At the MACE-MPA-0 (machine-learned potential) level, a neutral silver monovacancy in tetragonal Ag1 Co2 Cu1 (I4/mmm) (36-atom cell, from the pure elements) shows a formation energy of 0.84 eV. According to LDA, a neutral Sr vacancy in BaSr2AlO (Pmmm) (30-atom cell) has a density of states within about 0.4 eV of the Fermi level of 0.679 states/eV per atom. According to r²SCAN+D3(BJ), monoclinic Ni1 Pd1 Pt2 S8 (C2/m) has a volume of 19.0 Å³/atom. At the HSE06 level, a lanthanum-for-titanium substitution in ramsdellite-type TiO2 (1 in 8) shows a computed widest gap near the Fermi level of 2.521 eV, a computed gap between filled and empty levels of 2.521 eV, a net spin moment of the cell of 1 μB and a largest spin moment on one atom of 0.561 μB. When undoped TiO2 (anatase, I41/amd) is measured, the band gap is 3.29 eV. At the LDA level, a (001)-oriented surface of monoclinic N7 Sc5 Y2 (C2/m) (14.3 Å film) shows an ionization energy of 4.24 eV. At the PBEsol level, monoclinic Al1 Nb1 O7 Sc2 (Cm) shows a bulk modulus of 136 GPa. At the PBEsol level, a (100)-oriented surface of tetragonal Pd1 Sb2 Ti5 (I4/mcm) (10.4 Å film) shows a work function of 4.24 eV. According to BLYP, a film, in (100) orientation, of Au1 Si2 Y2 (about 10 Å thick (on the ordered crystal's own axes)) has a work function of 2.43 eV. At the HSE06 level, trigonal ordered K1.5Na0.5FeO4 (P-3m1) shows a computed widest gap near the Fermi level of 3.165 eV, a computed gap between filled and empty levels of 3.165 eV and a largest spin moment on one atom of 1.484 μB. At the r²SCAN+D3(BJ) level, a neutral selenium monovacancy (site 7 of 8) in monoclinic Mo1 Nb1 Se8 W2 (Cm) (24-atom cell) shows a density of states within about 0.4 eV of the Fermi level of 0.147 states/eV per atom. According to HSE06, a (010)-oriented surface of monoclinic Ga1 Te5 Y6 (C2/m) (19.2 Å film) has a computed band gap of 0.00 eV. According to rVV10, the (110) surface of MnAlSi (I4mm) (8.5 Å film) has a net magnetic moment of 0.33 μB/atom. At the HSE06 level, monoclinic Cd1 Mg1 O3 Zn1 (C2/m) (remark: doubtful: it includes the strain energy of another functional's geometry) shows a formation energy of -1.71 eV/atom. According to rVV10, a nanosheet of monoclinic Mo1 Se3 Ta1 Te1 (Cm) (1 layer) has a formation energy of -0.46 eV/atom. At the r2SCAN level, a cesium-for-potassium substitution in monoclinic H3 K1 O2 (P21/c) (1 in 8) shows a substitution energy of 0.28 eV. At the PBEsol level, a neutral phosphorus monovacancy (site 4 of 4) in rhombohedral Al2 In1 P3 (R3) (48-atom cell, from the pure elements) shows a formation energy of 3.73 eV.